Calculated properties

We ran DFT (PBEsol) on a (100) slab of LaRhGa (space group P4/nmm, #129) (d_slab = 6.4 Å) and found that its surface energy per unit area is 1.1 J/m2.
When a Sr atom occupying a Mg lattice site (Sr_Mg) in wurtzite MgTe (space group P6₃mc, #186) (1 of 24 replaced) is calculated with MACE-MPA-0 (machine-learned potential), the energy of substitution is -0.8 eV.
We ran HSE06+D3(BJ) on In8Te2Se3S3 (space group Pm) and found that its computed largest Eg near the Fermi energy is 1.277 eV and its computed HOMO-LUMO gap is 1.277 eV.
We ran r²SCAN+D3(BJ) on a P atom occupying a S lattice site (P_S) (next to 1 Hf and 2 Sn) in Hf₂NbSnS₈ (space group P2/m, #10) (1 of 16 replaced) and found that its electronic DOS in a window of about ±0.4 eV centered on the Fermi energy is 0.191 states/eV per atom.
When a (10-10) slab of Pd₆Cu₂Ge (space group P-62m, #189) (d_slab = 12.5 Å) is calculated with HSE03, the electron work function is 4.6 eV.
When Sn₃Ge₃N₈ (space group Imm2, #44) is calculated with HSE06 hybrid DFT, the atomic volume is 11 Å^3/atom.
When Sc₆NiGa₂ (space group P-62m, #189) is calculated with r2SCAN meta-GGA, the electronic DOS in a window of about ±0.4 eV centered on the Fermi energy is 0.793 states/eV per atom, the spin polarization P close to the Fermi level is 36.64 % and the maximum spin magnetic moment on a single atom is 0.374 Bohr magnetons.
We ran DFT-LDA on a (100) slab of V₈Cr (space group I4/mmm, #139) (d_slab = 4.4 Å) and found that its electronic DOS in a window of about ±0.2 eV centered on the Fermi energy is 0.992 states/eV per atom.
We ran DFT-LDA on a (110) slab of ScTiCo₂ (space group Fm-3m, #225) (d_slab = 4.3 Å) and found that its electron work function is 3.3 eV.
We ran DFT (PBEsol) on a (110)-oriented film of LaCu₂SnSb (~9 Å thick ({100} of the parent tetragonal lattice)) and found that its length of lattice vector a is 4.429 angstrom, its lattice constant b is 10.62 angstrom, its mean distance to the closest neighbouring atom is 2.677 angstrom and its thickness t measured between outermost atomic centres is 7.204 angstrom.
When a (10-10)-oriented film of Ti₃Nb₃GeSi₂ (thickness: approx. 12 Å, indexing: ordered cell, substitution: Pb for outermost Si) is calculated with DFT (PBEsol), the mean distance to the closest neighbouring atom is 2.583 angstrom, the thickness t measured between outermost atomic centres is 11.11 angstrom and the distance from a substituted site to the nearest host atom in the film is 2.720 angstrom.
When a (001)-oriented film of SrZn (~12 Å thick, outermost Zn replaced by Si) is calculated with DFT (PBEsol) (remark: doubtful: the cells may differ in a second way, such as a distortion that only some of them made, so their differences needn't come from the stated change), the distance from a substituted site to the nearest host atom in the film is 2.587 angstrom.
We ran DFT (PBEsol) on a (0001) film of CrCo3 (about 8 Å thick, with Ni for the outermost Co) (remark: doubtful) and found that its mean distance to the closest neighbouring atom is 2.391 angstrom, its thickness t measured between outermost atomic centres is 5.896 angstrom and its distance from a substituted site to the nearest host atom in the film is 2.408 angstrom.
We ran HSE06 hybrid DFT on Hf₂PdSi₂ (space group Immm, #71) and found that its electronic DOS in a window of about ±0.4 eV centered on the Fermi energy is 0.407 states/eV per atom.
When a 2D sheet of PbZnSeTe (space group P3m1, #156) (2 monolayers) is calculated with rVV10, the hole eff. mass (directional harmonic avg.) is 0.193 mₑ.
We ran HSE06 hybrid DFT on Mg2TeS (space group Cmmm) and found that its D_calc is 2.993 g/cc, its mean distance to the closest neighbouring atom is 2.536 angstrom, its length of lattice vector a is 9.873 angstrom, its lattice constant b is 10.83 angstrom, its unit cell dimension c is 4.324 angstrom and its average distance d_avg from Te to the 4 nearest atoms is 2.778 angstrom.